## the reaction Al(C2H5)(EtCp)* → Al(C2H5)* + (EtCp)* on Al-terminated NiAl(100)
optB88-vdW//rev-vdW-DF2 results
remark: the same calculation in rev-vdW-DF2 missed its lab check; an adsorbate's ring lies on the surface, and has nearly left its metal; no saddle, as the path falls straight to the products
top of the proposed energy profile, referenced to the adsorbed reactant: 0.16 eV

## reaction H2* → 2 H* on Ru(10-15) precovered with 3.0 tmm per nm², 1.35 nm² cell, tmm: trimethylenemethane
RPBE//rev-vdW-DF2 results
remark: the search may have missed a lower arrangement of the layer; no saddle was found on the path
top of the proposed energy profile, referenced to the adsorbed reactant: 0.04 eV
maximum of the proposed path's energy profile (separately adsorbed products set to zero): 0.63 eV
apparent activation energy along the proposed path, relative to the reactant in the gas phase: 0.04 eV
shift in the gas-referenced energy maximum of the proposed path relative to the clean surface: 0.32 eV